Simulation summary

r2SCAN run on amorphous InZnO_x (In/Zn = 2/1), O atom (bonded to 3 In; 3.59 Å from the defect) at interstitial H (charge +1; as a hydroxyl; nearest metals Zn at 2.7 Å, In at 2.7 Å, In at 2.9 Å, Zn at 3.0 Å and In at 3.2 Å) (remark: not checked against measurements; a learned potential made the glass; without the cell's charged background, about 0.2 eV higher per unit of positive charge; with the core hole its sign may differ) finished: initial-state O 1s binding-energy shift (relative to its element's mean in the defect-free film) = -0.20 eV, initial-state O 1s binding-energy shift (relative to the same atom without the defect) = 0.00 eV
scalar-relativistic r²SCAN run on an isolated pair of neutral B and Ge atoms, lowest electronic state found, spin-unrestricted finished: net number of unpaired spins (1.4 Å apart) = 1, net number of unpaired spins (1.6 Å apart) = 3
rev-vdW-DF2 run on elementary step Ti(N(CH3)2)2Cl2* + Al(CH3)2* → Ti(N(CH3)2)2Cl* + Al(CH3)2Cl* over the Al-terminated (110) surface of Al3Ti (remark: further bonds break past the saddle) finished: Ti-Cl distance in the transition state (breaking bond) = 3.63 Å, Cl-Al distance in the transition state (forming bond) = 2.46 Å, magnitude of the transition state's imaginary frequency (rigid slab) = 65 cm-1, net Bader charge on the adsorbate in the transition state = -1.72 e, zero-point correction to the forward barrier = -0.02 eV
HSE06 run on monoclinic HfO2, Ni-for-Hf substitution, charge +2, spin 1, about C1 symmetry, nucleus: Hf with 7 O at 2.01 to 2.28 Å, 4.04 Å from the atom with the most spin (remark: a lower, rearranged state exists) finished: net spin on the atom (in its Voronoi cell) = -0.013 electrons, net s spin on the atom (in its PAW sphere) = -0.001 electrons, net p spin on the atom (in its PAW sphere) = -0.001 electrons, net d spin on the atom (in its PAW sphere) = -0.012 electrons